{"formula": "MoCs₂BrCl₆", "sg": "P1̄", "xc": "r2SCAN+U+rVV10", "electron effective mass m_n* (density of states) [mₑ]": 6.6, "conduction band effective density of states N_c at 300 K [cm^-3]": 4.2e+20, "energy distance to the next-lowest conduction band with the same spin orientation [eV]": 0.00, "energy distance to the bottom of the conduction band of opposite spin [eV]": 1.21, "effective hole mass [mₑ]": 2.4, "valence-band density-of-states effective mass [mₑ]": 1.9}